## 4H-SiC, Mg_{Si}–N_{C}, 4H polytype, charge +1, spin 1, on the hexagonal site of C and the quasi-cubic site of Si, about Cs symmetry, nucleus: Mg with 1 N at 2.04 Å and 3 C at 2.13 to 2.14 Å, part of the defect, 2.13 Å from the atom with the most spin
DD-PBE0 on HSE06 geometries results
quadrupole coupling eQVzz/h of ²⁵Mg: -8.18 MHz
net spin on the atom (in its Voronoi cell): 0.095 electrons

## polar orthorhombic (Pca21) Hf0.5Zr0.5O2 with Sr on 3.12% of the cation sites and Ta on 6.25% of the cation sites, stress-free, one quasi-random Zr15Hf14Ta2SrO64 cell, lowest unconstrained path found for polarization reversal in 32 formula units
r²SCAN+rVV10 results
remark: not checked against measurements
switching barrier: 47.7 meV per formula unit